HfZr7S4 (Cm) by DFT-PBEsol → excess enthalpy over a mechanical mixture of P63/mmc Hf<sub>2</sub>S and P63/mmc Zr<sub>2</sub>S -0.030 meV/atom